DFT results

According to r²SCAN+U, IrFeZn2O6 (P21/c) has a second-order elastic constant C46 of 3.0 GPa.
At the r²SCAN+U level, MnV5P6O24 (P1) shows a second-order elastic constant C11 of 150 GPa, a second-order elastic constant C12 of 112 GPa, a second-order elastic constant C13 of 106 GPa, a second-order elastic constant C22 of 197 GPa, a second-order elastic constant C23 of 115 GPa and a second-order elastic constant C33 of 232 GPa.
According to r²SCAN+rVV10, UScCsSe5 (Cmcm) has a second-order elastic constant C44 of 8.4 GPa, a second-order elastic constant C55 of 22.2 GPa and a second-order elastic constant C66 of 20.6 GPa.
At the r²SCAN+rVV10 level, C16H7CuN9 (P-1) shows a second-order elastic constant C45 of 0.5 GPa, a second-order elastic constant C46 of 2.6 GPa and a second-order elastic constant C56 of -3.0 GPa.
At the DFT (r2SCAN) level, PbY3C (Pm-3m) shows a second-order elastic constant C11 of 179 GPa, a second-order elastic constant C12 of 35.2 GPa and a second-order elastic constant C44 of 59.0 GPa.
At the DFT (r2SCAN) level, Rh5Zr3 (Cmcm) shows a second-order elastic constant C44 of 61.3 GPa, a second-order elastic constant C55 of 19.8 GPa and a second-order elastic constant C66 of 71.4 GPa.
According to DFT (r2SCAN), AuPt9Ti2 (P4/mmm) has a second-order elastic constant C11 of 336 GPa, a second-order elastic constant C12 of 208 GPa, a second-order elastic constant C13 of 195 GPa, a second-order elastic constant C33 of 332 GPa, a second-order elastic constant C44 of 90.2 GPa and a second-order elastic constant C66 of 124 GPa.
At the DFT (r2SCAN) level, davidlloydite (Zn3(AsO4)2·4H2O) shows a second-order elastic constant C45 of 0.9 GPa, a second-order elastic constant C46 of 2.5 GPa and a second-order elastic constant C56 of -0.9 GPa.